{"compound": "Cs3IBr", "space_group": "P21/m", "method": "r2SCAN+rVV10", "nearest neighbours (Cs–Br) [Å]": 3.63, "nearest neighbours (Cs–I) [Å]": 3.82}
{"compound": "Ti₃Au₂Ga₃", "space_group": "Immm, orthorhombic", "method": "r²SCAN", "nearest neighbours (Ga–Ga) [Å]": 2.67, "nearest neighbours (Au–Ga) [Å]": 2.71, "nearest neighbours (Ti–Au) [Å]": 2.73, "nearest neighbours (Ti–Ga) [Å]": 2.80}
{"compound": "Ba₃CaPt", "space_group": "P4₁, tetragonal", "method": "r²SCAN", "nearest neighbours (Ca–Pt) [Å]": 2.84, "nearest neighbours (Ba–Pt) [Å]": 3.04}
{"compound": "La₅Bi₄Sb", "space_group": "I4/m, tetragonal", "method": "r2SCAN+rVV10", "nearest neighbours (La–Sb) [Å]": 3.27, "nearest neighbours (La–Bi) [Å]": 3.30}
{"compound": "AcRuTlH₆", "space_group": "P3m1, trigonal", "method": "r²SCAN", "nearest neighbours (Ru–H) [Å]": 1.69, "nearest neighbours (Tl–H) [Å]": 2.55, "nearest neighbours (Ac–H) [Å]": 2.58}
{"compound": "Ho3Ir3Ga8", "space_group": "Immm", "method": "r²SCAN", "nearest neighbours (Ga–Ga) [Å]": 2.52, "nearest neighbours (Ir–Ga) [Å]": 2.54, "nearest neighbours (Ho–Ir) [Å]": 2.93, "nearest neighbours (Ho–Ga) [Å]": 3.01}
{"compound": "K₆RuF₁₂", "space_group": "R3̄, rhombohedral", "method": "r²SCAN", "nearest neighbours (Ru–F) [Å]": 1.87, "nearest neighbours (K–F) [Å]": 2.51}
{"compound": "GeSbP", "space_group": "Pm, monoclinic", "method": "r2SCAN+rVV10", "nearest neighbours (Ge–P) [Å]": 2.36, "nearest neighbours (Ge–Sb) [Å]": 2.68}